Calculated properties

According to HSE06, tetragonal LiRaAgAs₂ (#119) has an average DOS within approximately ±0.4 eV of the Fermi level of 0.086 states/eV per atom.
At the r2SCAN+D3(BJ) level, monoclinic Sc₆Zr₃SO₂ (#12) shows an average DOS within approximately ±0.4 eV of the Fermi level of 0.857 states/eV per atom and an enthalpy of mixing ΔH_mix from the Cmmm end members Sc₂ZrO and Sc₂ZrS of 30.48 meV atom⁻¹.
At the PBEsol level, a Ga-for-Sn substitution (next to 2 Au, 3 Cu and 6 U) in hexagonal U₂CuAuSn₂ (#187) (8.33% Ga doping) shows an a-axis length of 4.891 Å, a c-axis lattice parameter of 5.787 Å, an average distance from the dopant site to its 11 nearest neighbors of 2.931 Å and a ΔV/V (per-atom volumes) of -0.836 %.
At the HSE06 level, a Pb-for-Sn substitution (site 2 of 2) in tetragonal MgHgSn₂P₄ (#82) (site fraction 1/8) shows a calculated largest E_g near the Fermi energy of 1.129 eV and a calculated energy separation between the highest filled and lowest empty states of 1.129 eV.
At the r2SCAN+rVV10 level, a neutral As-on-Al antisite defect (site 2 of 2) in rhombohedral InAl₂BAs₄ (#160) (vs. pure elements, 32 atoms/cell) (remark: doubtful) shows a formation energy E_f of 2.59 eV.
According to HSE03, a Zr-for-Hf substitution in trigonal YHfB₄ (#164) (site fraction 1/9) has an average DOS within approximately ±0.4 eV of the Fermi level of 0.199 states/eV per atom.
According to LDA, a neutral S-on-Se antisite (site 1 of 4) in CdHg7S4Se4 (Pm) (32-atom cell, from the pure elements) (remark: doubtful: it includes the strain energy of another functional's geometry) has a formation energy E_f of -0.03 eV.
According to r2SCAN+D3(BJ), a neutral Cu interstitial in VCl3 (P-31m) (24-atom cell, V-rich) has a formation energy E_f of 0.31 eV.
At the PBEsol+DMFT level, the (11-20) surface of Co2Cu3Al2 (R3m) (5.2 Å film) shows a largest local d moment surviving at long times in the paramagnet of 1.580 μ_B, an instantaneous d-shell moment (maximum over sites) of 1.843 μ_B and a m*/m_band of 3.575.
According to PBEsol, the (11-20) surface of rhombohedral MnHgSe₂ (#166) (5.0 Å thick film) has a net magnetization of 0.42 μB/atom.
According to v2-sregTM, triclinic WMo₂VTe₈ (#1) has an average DOS within approximately ±0.4 eV of the Fermi level of 0.392 states/eV per atom, a spin polarisation near the Fermi level of -10.61 % and a largest single-site spin moment (m_max) of 0.812 μ_B.
At the HISS level, neutral interstitial Sc in tetragonal ScHf₂Ga₉ (#123) (48 atoms/cell) shows an average DOS within approximately ±0.4 eV of the Fermi level of 0.291 states/eV per atom.
According to AM05, GeTe2 (C2/c) has an average DOS within approximately ±0.2 eV of the Fermi level of 0.113 states/eV per atom.
According to r2SCAN+rVV10, tetragonal Ti₃TaMn₂ (#123) (remark: doubtful: it includes the strain energy of another functional's geometry) has a ΔH_f of -0.07 eV per atom.
According to r2SCAN, orthorhombic Sr₂GdO₄ (#55) has an average DOS within approximately ±0.4 eV of the Fermi level of 0.373 states/eV per atom, a spin polarisation near the Fermi level of 94.04 % and a largest single-site spin moment (m_max) of 6.766 μ_B.
At the PBEsol level, orthorhombic SrAuAg (#62) shows an atomic volume of 24.0 A^3/atom.
At the N12 level, an Ag-for-Pt substitution (next to 8 Nb and 4 Pt) in monoclinic Nb₂Pt₃ (#12) (site fraction 1/21) (remark: doubtful: it includes the strain energy of another functional's geometry) shows an energy of substitution of 1.78 eV.
According to mBJ, SrPb5Te6 (P-31m) has an orientationally averaged effective hole mass (harmonic average) of 0.276 m0.
At the r2SCAN level, orthorhombic CaPdAs (#38) shows an average DOS within approximately ±0.4 eV of the Fermi level of 0.432 states/eV per atom.
At the r2SCAN+SOC level, tetragonal SrMgTiPt₂ (#119) shows a calculated band gap of 0.00 eV.
At the r2SCAN0 level, a S-for-Te substitution (site 4 of 6) in trigonal ordered Cd₀.₅Hg₀.₅Te (#156) (site fraction 1/24) shows a calculated largest E_g near the Fermi energy of 1.322 eV and a calculated energy separation between the highest filled and lowest empty states of 1.322 eV.
According to PBEsol, a neutral vacancy on the Ti sublattice (14-fold site) in rhombohedral Ti₇Al₆ (#166) (52 atoms/cell) has an average DOS within approximately ±0.4 eV of the Fermi level of 0.887 states/eV per atom.
At the vdW-DF-cx level, Ti substituting for V in a sheet of V2CdBr6 (1 in 10) shows a conduction band minimum below the vacuum level of 3.75 eV.
At the r2SCAN level, the (11-20) surface of rhombohedral NaGdSe₂ (#166) (4.1 Å thick film) shows a largest single-site spin moment (m_max) of 7.032 μ_B.
According to PBEsol, the (10-10) surface of CaY2Ag6 (P6/mmm) (14.0 Å film) has an electron work function of 3.89 eV.
According to PBEsol, tetragonal Sc₄PdGa₃ (#123) has an atomic volume of 18.0 A^3/atom.
According to MACE-MPA-0 (machine-learned potential), rhombohedral B₅P₂AsSb₂ (#160) has a ΔH_f of 0.14 eV per atom.
According to HSE06, the (001) surface of tetragonal LaNi₄In₆ (#121) (9.5 Å thick film) (remark: doubtful: it includes the strain energy of another functional's geometry) has a surface energy γ of 1.33 J/m².
At the vdW-DF-cx level, a Lu-for-Nb substitution (site 2 of 2) in hexagonal NbSe₂ (#194) (site fraction 1/12) shows an average DOS within approximately ±0.4 eV of the Fermi level of 0.609 states/eV per atom.
According to HSE06, the (100) surface of tetragonal MnAg₃S₄ (#121) (8.4 Å thick film) has an average DOS within approximately ±0.2 eV of the Fermi level of 0.257 states/eV per atom, a spin polarisation near the Fermi level of 98.82 % and a largest single-site spin moment (m_max) of 3.608 μ_B.
At the r2SCAN+rVV10 level, Ca2SnGeTe4 (P2/m) shows a calculated largest E_g near the Fermi energy of 1.312 eV and a calculated energy separation between the highest filled and lowest empty states of 1.312 eV.
At the r2SCAN level, hexagonal Ni₂SnSb (#187) shows an average DOS within approximately ±0.4 eV of the Fermi level of 0.468 states/eV per atom.